C15 TaV2, Sc_V defect, site fraction 1/16 / DFT-r2SCAN / substitution energy E_sub: 2.27 eV
Fr2AgBiI6 (space group Fm-3m), Sn substituting for Bi, 1 in 4 / PET-MAD-S 1.6 (machine-learned potential) / substitution energy E_sub: -0.29 eV
Hf4Mn (space group I4/m), Zr substituting for Hf, 1 in 20 / r2SCAN+SOC (remark: doubtful: it includes the strain energy of another functional's geometry) / substitution energy E_sub: 0.05 eV
In2Si2O7 (space group C2/m), Zr substituting for In, 1 in 8 / DFT-PBEsol / substitution energy E_sub: -3.63 eV
4H-tin disulfide (space group P63mc), Cr_Sn defect, site fraction 1/8 / rVV10 (remark: doubtful: the cell isn't fully relaxed) / substitution energy E_sub: -0.03 eV
KInO2 (space group R-3m), Al_In defect, site fraction 1/7 / DFT-HSE06 (remark: doubtful: it includes the strain energy of another functional's geometry) / substitution energy E_sub: -2.73 eV
Pd12CuSn3 (space group P4/mmm), Ge substituting for Sn (site 1 of 2), 1 in 6 / PET-OMAD-S (machine-learned potential) / substitution energy E_sub: 0.57 eV
tetragonal palladium sulfide, Ca_Pd defect (site 3 of 3), site fraction 1/16 / DFT-PBEsol / substitution energy E_sub: -2.25 eV
Pt6Ga8Ge (space group R-3), Fe_Pt defect, site fraction 1/12 / MACE-MPA-0 (machine-learned potential) / substitution energy E_sub: 0.99 eV
Y2HfPt3Si4 (space group P-4m2), Au_Pt defect (8-fold site), site fraction 1/9 / DFT-PBEsol (remark: doubtful: it relaxed to a cell whose proportions differ from the given one's by over 8%) / substitution energy E_sub: 1.03 eV
Cd7Se2Te5 (space group R3m), Zn_Cd defect (site 4 of 7), site fraction 1/21 / DFT-HSE06 (remark: doubtful: it includes the strain energy of another functional's geometry) / substitution energy E_sub: 0.15 eV
silver aluminate (space group Pna21), H_O defect (2-fold site), site fraction 1/16 / DFT-r2SCAN / substitution energy E_sub: 5.10 eV
Y2Cu4GaAl3 (space group C222), Zn substituting for Al (4-fold site), 1 in 9 / DFT-HSE06 / substitution energy E_sub: 0.50 eV
RbAgC2 (space group P4/mmm), As_C defect, site fraction 1/16 / mBEEF (remark: doubtful: it includes the strain energy of another functional's geometry) / substitution energy E_sub: 1.82 eV
Cd3HgSe2Te2 (space group Pm), Sb substituting for Se (next to 3 Cd and 1 Hg), 1 in 8 / PBEsol+D3(BJ) (remark: doubtful: it includes the strain energy of another functional's geometry) / substitution energy E_sub: 1.88 eV
Pb3Zr2TiO9 (space group Amm2), Sb_Zr defect, site fraction 1/4 / DFT-PBEsol / substitution energy E_sub: 7.09 eV
La3Cu2Al3 (space group P21/m), Ni substituting for Cu, 1 in 8 / MACE-MPA-0 (machine-learned potential) / substitution energy E_sub: -0.32 eV
Nb3Mn7FeIn (space group P3m1), Sc_Nb defect (next to 3 In, 12 Mn and 1 Nb), site fraction 1/9 / PET-OMAD-S (machine-learned potential) / substitution energy E_sub: -0.09 eV
MgFeBi2O6 (space group R3), Li_Mg defect, site fraction 1/4 / r2SCAN+rVV10 (remark: doubtful: it includes the strain energy of another functional's geometry) / substitution energy E_sub: 2.17 eV
pentaniobium trisilicide (space group Fmmm), Ti_Nb defect (11-fold site), site fraction 1/20 / optB88-vdW (remark: doubtful: it includes the strain energy of another functional's geometry) / substitution energy E_sub: -0.35 eV
MgScIrPt (space group P4mm), Zn_Mg defect, site fraction 1/8 / r2SCAN+SOC (remark: doubtful: it includes the strain energy of another functional's geometry) / substitution energy E_sub: 0.48 eV
LaTaN2O (space group Fmm2), C_N defect (4-fold site), site fraction 1/12 / SOGGA (remark: doubtful: it includes the strain energy of another functional's geometry) / substitution energy E_sub: 3.87 eV
Ag2ClF2 (space group Fddd), Te_Cl defect, site fraction 1/6 / DFT-HSE06 (remark: doubtful: the cells may differ in a second way, such as a distortion that only some of them made, so their differences needn't come from the stated change) / substitution energy E_sub: 0.40 eV
SnGe8C (space group Cm), Al_Ge defect (site 4 of 8), site fraction 1/24 / DFT-PBEsol / substitution energy E_sub: 0.32 eV
Sc4CSn2 (space group I4/mmm), N_C defect, site fraction 1/5 / DFT-HSE06 (remark: doubtful: it includes the strain energy of another functional's geometry) / substitution energy E_sub: -1.89 eV
chalcopyrite silver gallium sulfide (space group I-42d), Lu_Ag defect, site fraction 1/10 / DFT-r2SCAN / substitution energy E_sub: -0.27 eV
Nb2Mo3N5 (space group P-6m2), C_N defect (site 3 of 3), site fraction 1/20 / r2SCAN+SOC (remark: doubtful: it includes the strain energy of another functional's geometry) / substitution energy E_sub: -0.16 eV
HfCu2Al (space group P63/mmc), Ge substituting for Al, 1 in 8 / r2SCAN+SOC / substitution energy E_sub: 0.29 eV
Ca3Ag2Zn (space group P4/mmm), Sc_Ca defect (next to 4 Ag and 4 Zn), site fraction 1/12 / DFT (LDA) (remark: doubtful: it includes the strain energy of another functional's geometry) / substitution energy E_sub: -0.20 eV
trirutile MgBi2O6, Sc_Bi defect, site fraction 1/8 / r2SCAN+rVV10 (remark: doubtful) / substitution energy E_sub: -3.44 eV
Sn2Sb2STe4 (space group P-3m1), Se_Te defect (6-fold site), site fraction 1/16 / r2SCAN+rVV10 / substitution energy E_sub: -0.27 eV
Zr5TaSb2 (space group C2/c), As substituting for Sb, 1 in 8 / PET-OMat-S (machine-learned potential) / substitution energy E_sub: -0.43 eV